Computed values

HSE06 gives CaCu2SiSe4 (I-42m, No. 121) an elastic constant C13 of 46.59 GPa, an elastic constant C33 of 45.12 GPa, an elastic constant C44 of 22.68 GPa, a Poisson's ratio (Hill average) of 0.373, a longitudinal speed of sound in a polycrystal of 3.935 km/s and a transverse speed of sound in a polycrystal of 1.773 km/s.

PBEsol predicts that ScAl4Sb5 (I-4, No. 82) has an elastic constant C13 of 43.53 GPa, an elastic constant C33 of 69.93 GPa, an elastic constant C44 of 19.90 GPa, a Poisson's ratio (Hill average) of 0.355, a longitudinal speed of sound in a polycrystal of 4.179 km/s and a transverse speed of sound in a polycrystal of 1.982 km/s.